{"compound": "rhombohedral LiNaNbS6Sb", "space_group": "R3", "method": "PBEsol", "remark": "doubtful", "hole mass (harmonic mean over directions) [m_e]": 0.504}